First-principles data

Calculations on CH2CC* → CHCC* + H* on η2-CuAl(001) (Al/Cu-terminated, axis convention b < c < a) with harmonic transition-state theory on r2SCAN+rVV10//rev-vdW-DF2 (remark: the same calculation in rev-vdW-DF2 missed its lab check on barriers) yield a log₁₀ of the forward rate constant kf (s⁻¹) at 200 °C of 0.6, a log₁₀ of the forward rate constant kf (s⁻¹) at 300 °C of 2.8, a log₁₀ of the forward rate constant kf (s⁻¹) at 400 °C of 4.4 and a log₁₀(k_−1/s⁻¹), reverse step, per site with θ = 1 for each reacting adsorbate, T = 300 °C of 7.0. With harmonic transition-state theory on r2SCAN+rVV10//rev-vdW-DF2, we obtain for CH3OH(ads) → CH3(ads) + OH(ads) on mixed-terminated (Hf/N) HfN(100) (remark: the same calculation in rev-vdW-DF2 missed its lab check on barriers) a log₁₀ of the forward rate constant kf (s⁻¹) at 200 °C of 6.0, a log₁₀ of the forward rate constant kf (s⁻¹) at 300 °C of 7.3, a log₁₀ of the forward rate constant kf (s⁻¹) at 400 °C of 8.3, a log₁₀(k_−1/s⁻¹), reverse step, per site with θ = 1 for each reacting adsorbate, T = 300 °C of -16.9 and a base-10 logarithm of the reactive sticking coefficient at 300 °C of -0.4.